| compound | space group | functional | result |
|---|---|---|---|
| Rb5CuSb2 | R-3m | r2SCAN+rVV10 | density 3.91 g/cm³; energy above competing phases -5 meV/atom; cohesive energy 2.19 eV/atom |
| ScNiSi2 | Cmcm | r2SCAN+rVV10 | density 4.54 g/cm³; energy above competing phases -10 meV/atom; cohesive energy 5.47 eV/atom; states at Fermi level 0.36 per eV per atom |
| Tl2OsO5 | P63/m | r2SCAN meta-GGA | density 8.25 g/cm³; energy above competing phases -38 meV/atom; cohesive energy 4.33 eV/atom |
| Fe2VGa | Fm-3m | r2SCAN+rVV10 | density 8.02 g/cm³; energy above competing phases 12 meV/atom; cohesive energy 4.63 eV/atom; states at Fermi level 0.35 per eV per atom |
| NaBiHf2O6 | R3 | r2SCAN meta-GGA | density 8.48 g/cm³; energy above competing phases 19 meV/atom; cohesive energy 6.18 eV/atom |
| AlHf6TiN10 | Cm | r2SCAN meta-GGA | density 10.09 g/cm³; cohesive energy 6.99 eV/atom; states at Fermi level 0.062 per eV per atom |
| Zr5In4 | P4/mmm | r2SCAN meta-GGA | density 7.62 g/cm³; energy above competing phases 23 meV/atom; cohesive energy 4.61 eV/atom; states at Fermi level 0.68 per eV per atom |
| Sc2HfTiIr4 | Immm | r2SCAN meta-GGA | density 13.77 g/cm³; cohesive energy 6.97 eV/atom; states at Fermi level 0.45 per eV per atom |
| BaNi2P4 | Cccm | DFT (PBEsol) | density 5.26 g/cm³; energy above competing phases 16 meV/atom; states at Fermi level 0.38 per eV per atom |
| PbTi2O6 | P-31m | r2SCAN+rVV10 | density 6.50 g/cm³; cohesive energy 5.92 eV/atom |
| Sr4AsTe2Br | I4/mmm | r2SCAN+rVV10 | density 4.53 g/cm³; energy above competing phases 19 meV/atom; cohesive energy 4.09 eV/atom |
| CeNbO4 | I41/amd | r2SCAN meta-GGA | density 5.10 g/cm³; energy above competing phases 81 meV/atom; cohesive energy 6.93 eV/atom |